Computed values

Within PBEsol, Ge on Si's site in beta-Si3N4 (P63/m) (charge -2, Ge relaxed off the site, like an interstitial beside a vacancy) (remark: its small supercell probably lowers the symmetry) is found to have a minimum principal value of the onsite force-constant tensor Φ<sub>ii</sub> of the germanium atom of 11.8 eV/Å², an on-site IFC of Ge (intermediate axis) of 12.3 eV/Å² and an on-site spring constant k<sub>max</sub> of germanium in the direction of greatest stiffness of 21.0 eV/Å².